## fluorine-passivated wurtzite ZnO(10-10) with 11.9 fluorine atoms per nm², ligand transfer F* + SOCl2 → Cl* + SOFCl, which hands Cl to a top Zn atom (originally bonded to 4 F and 1 O), simulation cell with a 1.34 nm² cross-section parallel to the surface
HSE06-D3(BJ)//r2SCAN+rVV10 results
remark: r2SCAN+rVV10 missed its lab check on barriers; the product has a lower form; the surface is metastable, as it has a lower form
overall energy barrier, desorption included (largest energy rise from any state to any later state): 0.86 eV

## Mo(110)/Mo$_{2}$O$_{5}$/Mo(110) heterostructure with bcc Mo and a melt-and-quench Mo$_{2}$O$_{5}$ layer of about 4 Å, 3 small samples computed, value for the lowest in energy, bottom layer written first and top layer last, close-packed atomic rows parallel
r2SCAN meta-GGA results
remark: this method missed its lab check; a learned potential made the glass; the film has reacted with the leads
rigid W$_{sep}$ at the weakest rigid cut: 3.48 J/m2
relaxed work of separation at the weakest rigid cut: 1.00 J/m2
rigid W$_{sep}$ at the lower Mo/Mo$_{2}$O$_{5}$ interface: 8.17 J/m2
unrelaxed separation work between the Mo$_{2}$O$_{5}$ and the overlying Mo: 6.53 J/m2

## the gas-phase dissociative electron attachment e⁻ + SbMe2(NCO) → SbMe(NCO) + CH3⁻
PBE0-D3(BJ)//ωB97X-D3(BJ) results
remark: not checked against measurements
thermodynamic threshold energy at 0 K: 2.55 eV

## homogeneous gas reaction in which SiCl(CH$_{3}$)$_{3}$ and BH$_{3}$ swap ligands to yield SiHCl(CH$_{3}$)$_{2}$ and BH$_{2}$CH$_{3}$
ωB97M-V//ωB97X-D3(BJ) results
remark: not checked against measurements
enthalpic barrier at 298 K from infinitely separated reactants along the singlet reaction path: 50.7 kJ mol⁻¹

## La$_{2}$TeI$_{2}$ (#166), after r2SCAN structural relaxation
r2SCAN + spin-orbit coupling results
remark: without dispersion, so weakly bound layers or chains may lie too far apart
average Fermi velocity: 4.63 ×10⁵ m/s

## hafnium dioxide (HfO$_{2}$) (#29), nearest-neighbor V$_{O}$–V$_{O}$ pair, charge -1, spin 1/2, on the O site with 4 Hf at a mean 2.18 Å and the O site with 4 Hf at a mean 2.18 Å, about C1 symmetry, nucleus: Hf with 6 O at 2.06 to 2.22 Å, 3.4 Å from the atom with the most spin
DD-PBE0 on HSE06 geometries results
remark: this charge is never the stable one; the electron may be partly the host's own
N↑ − N↓ in the atom's Voronoi cell: 0.044 electrons

## O-site N in amorphous In-Ga mixed oxide ([In]:[Ga] = 2:1), on a fourfold-coordinated O site with In neighbors at 2.12, 2.15, 2.24 and 2.26 Å in the defect-free host
DD-PBE0 results
remark: a learned potential made the glass; not checked against measurements, and a related check on crystals missed; one site in one model
O vacancy filling energy relative to ½N$_{2}$ (q = 0 empty, q = -1 filled, E$_{F}$ at the CBM, negative if exothermic): -0.13 eV
O vacancy filling energy relative to ½N$_{2}$ (q = +2 empty, q = -1 filled, E$_{F}$ at the CBM, negative if exothermic): -0.62 eV

## clean Mo(110), reaction [C6H5N]H* + ZnEt2 → [C6H5N]ZnEt* + C2H6 (ZnEt2 = diethylzinc) at a full inhibitor layer of aniline (bound by aniline → C6H6N* + ½ H2; 2.6 per nm²), A = 1.54 nm², P = 10 Pa
transition-state theory on r2SCAN+rVV10 results
remark: not checked against measurements; with estimated vibrations
250 °C desorption rate constant of the gaseous product, as log10(k/s⁻¹): 10.4
log10 of the reaction probability at 250 °C: -10.6

## a 2-atom Al cluster on Ru(0001), with a full layer of H in fcc hollows, unreacted with the surface
r2SCAN+rVV10 results
remark: this method missed its lab check; rests on an intact structure that is metastable against reacting with the surface
energy of the heaped or upright form less the flat-lying form: 1.74 eV

## amorphous In-Ga-Zn oxide (In:Ga:Zn = 2:1:1), O atom (bonded to 3 In; 3.98 Å from the defect) at an O vacancy holding one H (charge +1; as H on metal; the missing O was bonded to 1 In, 1 Ga and 1 Zn; nearest metals Ga at 1.7 Å, Zn at 2.1 Å, In at 2.1 Å, In at 3.6 Å and In at 3.8 Å)
HSE06 on r2SCAN geometries results
remark: such values missed their lab check; a learned potential made the glass
¹⁷O C_Q: 5.93 MHz

## amorphous Si3N4 with 4.3 NH2 and 4.3 NH per nm², (cyclopentadienyl)trimethoxohafnium adsorbed on a full inhibitor layer of acetic acid (bound by AcOH + NH2* → C2H3O2* + NH3; 4.3 per nm²), less one molecule per cell,, 1.16 nm² cell, gas at 10 Pa
transition-state theory on rev-vdW-DF2//r2SCAN+rVV10 results
remark: not checked against measurements; one patch of a glass that a learned potential made; the slab has a lower form; with estimated vibrations
log₁₀ of the equilibrium fractional surface coverage of the undissociated molecule at 250 °C, reactions excluded: -7.1

## wurtzite AlN with Sc on 33.3% of the cation sites, (0001) film at +3% biaxial strain, one quasi-random Al32Sc16N48 cell, single domain
DFT-LDA results
remark: not checked against measurements
stress-form piezoelectric constant (e31): -0.91 C/m²
stress-form piezoelectric constant (e15): -0.09 C/m²
clamped-film piezoelectric coefficient e$_{31}$,f: -7.03 C/m²

## W (Im-3m), B trapped at a vacancy
PBEsol on rescaled r2SCAN geometries results
remark: not checked against measurements
base-10 logarithm of the number of vacancies per host atom needed to bind half of the boron atoms at 100 °C: -41.1
base-10 logarithm of the number of vacancies per host atom needed to bind half of the boron atoms at 400 °C: -23.3
base-10 logarithm of the number of vacancies per host atom needed to bind half of the boron atoms at 800 °C: -15.1

## cobalt disilicide (CoSi$_{2}$), (221) surface, fluorite-type, no reconstruction, stepped surface with (111) terraces ending in a full Si-Co-Si layer, edge termination ranked third in stability by PBEsol at the midpoint of the chemical potential range, minimum coordination number 4 (on Co), Si-deficient by 1 atom per period with respect to the crystal and its terraces
LDA on rescaled PBEsol geometries results
remark: not checked against measurements
vacuum work function: 4.91 eV

## Rh(Me-amd)(CO) adsorbed on Rh(111), Me-amd: N,N'-dimethylacetamidinate
rev-vdW-DF2 results
remark: this method missed its lab check
reaction energy of formation from solid rhodium and the gases CH$_{4}$, NH$_{3}$, H$_{2}$O and H$_{2}$: 4.53 eV

## substitutional rhenium on the molybdenum sublattice of an unsupported 2H-MoS$_{2}$ monolayer at 4% tensile biaxial strain
r2SCAN+rVV10 + spin-orbit coupling results
remark: depends on the cell's size; such values missed their lab check
(+1/0) defect level above the top of the valence band: 0.40 eV
donor ionization energy (+1/0): 0.48 eV
charge-state transition energy E(+1/0) on the absolute vacuum scale: -5.50 eV